Compound; Symmetry; System; Theory; Remark; Result
isolated Sc⁰–Cr⁰ atom pair; -; μ < 0 if Cr is δ−, lowest-energy electronic solution found; scalar-relativistic r2SCAN; -; "dipole moment with the atoms 1.8 Å apart -2.29 D; dipole moment with the atoms 2 Å apart -1.77 D"
SiH2N(CH3)2 adsorbed on the NiSi (010) facet terminated by nickel and silicon (b axis shortest, c axis longest); -; -; optB88-vdW//rev-vdW-DF2; the same calculation in rev-vdW-DF2 missed its lab check; formation energy w.r.t. CH4(g) + NH3(g) + SiH4(g) + H2(g) -0.26 eV
Al(C2H5)F* dissociation into AlF* and C2H5* on the Al/Ir-terminated IrAl(110) surface; -; -; harmonic transition-state theory on rev-vdW-DF2; this method missed its lab check on barriers; "lg(k_fwd/s⁻¹) at 200 °C 4.7; lg(k_fwd/s⁻¹) at 300 °C 6.1; lg(k_fwd/s⁻¹) at 400 °C 7.1; log10(k_rev/s⁻¹) at 300 °C, per site at unit coverages 5.6"
gas-phase dissociative electron attachment e⁻ + GeMe2Et → GeMe2 + C2H5⁻; -; -; CCSD(T)//ωB97X-D3(BJ); "not checked against measurements; a structure keeps a stray imaginary mode"; thermodynamic threshold energy at 0 K 2.15 eV
the reaction (CH3)3CNH2* → (CH3)3CNH* + H* on Mo(110); -; -; r2SCAN+rVV10//rev-vdW-DF2; not checked against measurements; reaction energy with each species adsorbed separately -0.97 eV
Ti(N(CH3)2)2Cp adsorbed on Al-terminated γ-TiAl(110); -; -; RPBE//rev-vdW-DF2; the same calculation in rev-vdW-DF2 missed its lab check; E_f (vs. Ti(s), CH4(g), NH3(g), H2(g)) 9.35 eV
wurtzite AlN; P63mc; interstitial H, in the lowest form on its migration path; DFT (PBEsol); not checked against measurements; "trace of the relaxation volume tensor for q = -1, E_F at the VBM 3.7 Å3; Ω_rel for q = -1 with E_F at the conduction-band minimum -2.9 Å3"
(0001)-oriented β-Si3N4 with surface concentrations of 6.0 × 10¹⁴ NH2/cm² and 6.0 × 10¹⁴ NH/cm²; -; "Hf atom (in Cl2Hf; bonded to 2 Cl, and to 4 N of the surface) of the adsorbed product of the step N-H* + N-HfCl3* → (N)2HfCl2* + HCl (earlier: HfCl4 binds at N-H and loses Cl as HCl), coverage = 0.67/nm2"; PBEsol ΔSCF on r2SCAN+rVV10 geometries; "not checked against measurements; the product may have lower forms; less sure for a transition metal in a compound"; Hf 4f7/2 BE shift from Hf with 4 bonded Cl neighbors in HfCl4 vapor -4.17 eV
gas-phase dissociative electron attachment e⁻ + FeCp(NH2) → FeCp + NH2⁻; -; -; B2GP-PLYP-D3(BJ)//ωB97X-D3(BJ); "not checked against measurements; a ground state's spin is unsure"; thermodynamic threshold energy at 0 K 2.95 eV
Cl atom transfer from adsorbed Al(CH3)Cl to the Al-terminated Al3Ta(110) surface, leaving Al(CH3)*; -; -; rev-vdW-DF2; this method puts whole depositions too far uphill; reaction energy with each species adsorbed separately 0.48 eV
clean (100) surface of TiN; -; "bis(tert-butylimido)bis(dimethylamido)molybdenum adsorbed on a full inhibitor layer of 3-hexyne (bound by hexyne → C6H9* + ½ H2; 2.8 per nm²), less one molecule per cell,, at a gas pressure of 10 Pa, in a 1.78 nm² simulation cell"; transition-state theory on optB88-vdW//r2SCAN+rVV10; "not checked against measurements; with estimated vibrations"; log10(equilibrium coverage) of the molecularly adsorbed species at 250 °C, as a fraction of sites and with reactions neglected -4.0
regular Si-O bond near the interface of SiO2 on the polar faces of 4H-SiC; -; 0.1 Å into the amorphous SiO2 from interface 1, the Si face, (0001), of 4H-SiC against SiO2, total charge 0, reaction: Si-O + H2 → Si-H + H-O; HISS + transition-state theory with a kT/h prefactor; "one path at one site in one model; not checked against measurements"; "log10 k_−1 (k_−1 in s⁻¹, reverse step, ZPE-corrected) at 125 °C 3.4; log10 k_−1 (k_−1 in s⁻¹, reverse step, ZPE-corrected) at 400 °C 7.5"
InGaZnO4 (amorphous, quench rate = 3 K/ps); -; O atom (neighbours Ga at 1.86 Å (which has 4 O), Ga at 1.88 Å (4 O), Ga at 1.88 Å (4 O)), quenched, defect-free, sample ID 3, 1 eV broadening applied, energy calibrant: measured ZnO peak; r2SCAN with a full core hole; "such values missed their lab check; a learned potential made the glass"; "X-ray absorption onset E_onset at the O K edge (0.25 Mb criterion) 533.50 eV; center of mass of the O K-edge XAS spectrum between 528 and 548 eV 538.75 eV; E_peak (O K-edge XAS, peak 1 of 2) 535.5 eV; photon energy of O K-edge absorption peak 2 of 2 537.6 eV"
formation of [VO2(C3H4O4)(H2O)3]⁺ from [VO2(H2O)4]⁺ and C3H4O4 in aqueous solution with release of H2O; -; ligand, in any protonation state: malonate; r2SCAN-D4/SMD//B3LYP-D4 with 12 explicit outer waters; not checked against measurements, and ωB97M-V/SMD's mean absolute error on binding constants is 1.8 log units; log_10 K (25 °C) -3.8
La3RuI3; P2_1/m, monoclinic; r²SCAN meta-GGA geometry, axes labelled c, a, b from longest to shortest; PBEsol + Boltzmann transport with a constant mean free path; "the same calculation in r2SCAN missed its lab check; without dispersion, so weakly bound layers or chains may lie too far apart; its Fermi surface is small, so slight doping could change this greatly; it has a gap, or nearly one, in some functional, so may be no metal; so anisotropic that a polycrystal's value can lie far from the mean"; ordinary Hall coefficient R_0 in the weak-field limit at 295 K, averaged over directions (negative for electron-like carriers) 289 ×10⁻¹⁰ m³/C
3R-MoS2; R3m, rhombohedral; Ru substitutional on Mo (RuMo); DD-RSH-CAM; a lower state may be missing; photoluminescence linewidth at 300 K for recombination of a valence-band hole with the defect in charge state -1 0.20 eV
rutile TiO2; P4_2/mnm, tetragonal; W substitutional on Ti (WTi), charge +1, spin 1/2, about D2h symmetry, nucleus: O with 3 Ti at 1.94 to 1.97 Å, 4.62 Å from the atom with the most spin, mean of 4 alike; HSE06 hybrid DFT; the sign means little, as η is near 1; "¹⁷O quadrupole coupling constant 1.63 MHz; η_Q 0.97"
O vacancy in amorphous In–Ga–Zn–O with a cation ratio In:Ga:Zn of 2:1:3; -; mean over samples, Fermi level at the conduction band minimum, against ½O2; HISS; "a learned potential made the glass; not checked against measurements"; E_f + E_m (lowest formation energy, long-range migration barrier), q = +2 4.00 eV
dissociative (e,2e) ionization of gas-phase SiF3(NCO) to NCO⁺ and neutral SiF3; -; -; PBE0-D3(BJ)//ωB97X-D3(BJ); not checked against measurements; thermodynamic threshold energy at 0 K 17.08 eV
interstitial H at the Σ7 (321)[-111] symmetric tilt grain boundary in CsCl-type NiAl; -; one solute atom per 0.92 nm²; RPBE; not checked against measurements; solute-induced change in the work of separation per solute atom in the Rice-Wang model, lowest-energy site on either fracture surface (negative = embrittling) -0.70 eV
initially bare InP(110), after adsorbing 4.1 HF per nm²; -; 1.47 nm² cell; r2SCAN+rVV10; "a rebuilt layer, which a real surface needn't reach; from a provisional projection"; "ICOHP(F-In), mean for added F bonded to 1 In -4.97 eV; ICOBI_avg (F–In) for added F with 1 F–In bonds 0.56"
vacancy on the hcp Ru(11-21) surface; -; bulk-terminated surface; RPBE; "not checked against measurements; this ideal face wouldn't be stable in equilibrium"; formation energy relative to the bulk 0.14 eV
Pt(111) (clean surface); -; reaction aniline → NHPh* + H* (by N-H scission), at a gas pressure of 10 Pa, in a 1.07 nm² simulation cell; transition-state theory on rev-vdW-DF2//r2SCAN+rVV10; "this method missed its lab check on sticking probabilities; assumes that the H is carried off; its electronic state is in doubt"; "log10 of the site-normalised net rate (s⁻¹) at 150 °C, parallel reactions not considered 2.2; log10 of the site-normalised net rate (s⁻¹) at 250 °C, parallel reactions not considered 3.9; log10 of the site-normalised net rate (s⁻¹) at 350 °C, parallel reactions not considered 4.3; log10 of the site-normalised net rate (s⁻¹) at 450 °C, parallel reactions not considered 4.3"
monoclinic ZrO2; P2_1/c, monoclinic; Cr interstitial (Cr_i), at the chemical-potential limit giving the lowest formation energy, Δμ(Cr) = 0 eV (elemental reference); r2SCAN with HSE06 band edges; "a lower state may be missing; an unsure finite-size correction; not checked against measurements"; "formation energy in the +5 charge state with the Fermi level at the valence band maximum -8.48 eV; formation energy in the +4 charge state with the Fermi level at the valence band maximum -8.07 eV; formation energy in the +3 charge state with the Fermi level at the valence band maximum -6.95 eV"
model native oxide of Mo: a-MoO3, 4.1 OH nm⁻²; -; "reaction O-[C3H9Si]* + HfCl4 → O-HfCl3* + [C3H9Si]Cl at a full inhibitor layer of (dimethylamino)trimethylsilane (bound by SiMe3(NMe2) + H* → SiC3H9* + C2H7N; 2.7 per nm²), supercell area of 1.46 nm²"; rev-vdW-DF2//r2SCAN+rVV10; "not checked against measurements; an unconfirmed saddle; one patch of a glass that a learned potential made"; "ΔE‡ relative to the separated reactants 0.69 eV; E_a from the adsorbed state 1.45 eV"
the aqueous cleavage of the Ga-Sb bond of GaCl2(H2O)-SbH2 (a cluster model of GaSb) by HBr; -; 3 further explicit waters, etchant at 1 mol/L, its parts already together, a path on which the metal first binds the new group; ωB97M-V/C-PCM//B3LYP-D4; "this method missed its lab check; includes the metal's uptake of water; the metal may hold too few waters"; "Gibbs free energy of the first transition state (Ga-Br bond formation and Ga-O bond cleavage) relative to the separated reactants at 25 °C 29.5 kJ mol⁻¹; Gibbs free energy of the first intermediate (bond intact, new non-water ligand on the metal) relative to the separated reactants at 25 °C -2.0 kJ mol⁻¹; relative free energy of the second transition structure (H transfer) at 25 °C, with the sum of the isolated reactants set to zero 76.0 kJ mol⁻¹; ΔG of the second intermediate vs. separated reactants (bond intact, new ligand other than H2O on the metal, 25 °C) 61.9 kJ mol⁻¹; G_rel of the 3rd TS (Ga-Sb bond-breaking step, T = 25 °C, zero at isolated reactants) 54.1 kJ mol⁻¹; relative Gibbs energy of the post-reaction complex (25 °C, separated reactants as zero) -14.1 kJ mol⁻¹"
isolated Ti⁰–Tc⁰ atom pair; -; pair energy minus the sum of the isolated-atom energies, lowest state found; scalar-relativistic ωB97M-V; not checked against measurements; "interaction energy at a separation of 0.6 Å 912.3 eV; interaction energy at a separation of 0.7 Å 524.5 eV; interaction energy at a separation of 0.8 Å 295.3 eV; interaction energy at a separation of 0.9 Å 168.8 eV; interaction energy at a separation of 1 Å 97.76 eV; interaction energy at a separation of 1.1 Å 56.25 eV"
rutile SnO2; -; Mg substitutional on Sn (MgSn), lowest-energy structure taken separately for each charge; HSEsol; "the supercell may bias an open shell's anisotropy; not checked against measurements"; "min eig(P_ij), elastic dipole tensor, q = -1, E_F − E_VBM = 0 (positive for expansion) -0.2 eV; middle of the three eigenvalues of the elastic dipole P, charge state q = -1, Fermi level pinned at the VBM, P > 0 for expansion 0.9 eV; P_1 in the -1 charge state for E_F = E_v (elastic dipole principal values ordered P_1 ≥ P_2 ≥ P_3, positive for dilatation of the crystal) 4.7 eV"
monoclinic (P21/c) HfO2 with Gd on 12.5% of the cation sites and Ta on 12.5% of the cation sites; -; stress-free, one quasi-random Hf24Gd4Ta4O64 cell; r2SCAN meta-GGA; not checked against measurements; energy above the polar orthorhombic phase (Pca2_1) -34.7 meV per formula unit
cubic BAs; F4̄3m, No. 216; substitutional Zn on the B site, atoms exchanged with reservoirs of the pure elements; HSE06 hybrid DFT; not checked against measurements; "formation energy with the Fermi level at midgap 1.51 eV; defect charge state q (E_F at midgap) -1 e; formation energy in the 0 charge state with the Fermi level at the valence band maximum 2.04 eV; formation energy in the -1 charge state with the Fermi level at the valence band maximum 2.42 eV"
dissociation of adsorbed cyclo[CH(SiCl2)CHCHCHCH] into adsorbed Cp and adsorbed SiCl2 on Ru/Si-terminated CsCl-type RuSi(110); -; -; r2SCAN+rVV10//rev-vdW-DF2; not checked against measurements; reaction energy with each species adsorbed separately 0.44 eV
gaseous HfBr(NMe2)2; -; name: bromobis(dimethylamido)hafnium; ωB97M-V//ωB97X-D3(BJ); -; "weight of Hf-centered 5d orbitals in the relaxed anion's excess-electron orbital 49 %; weight of Hf-centered 6s orbitals in the relaxed anion's excess-electron orbital 40 %; fraction of the excess-electron orbital not spanned by the occupied free-atom shells at the anion equilibrium geometry 6 %; root-mean-square radius of the excess electron's orbital at the optimized anion geometry 2.3 Å"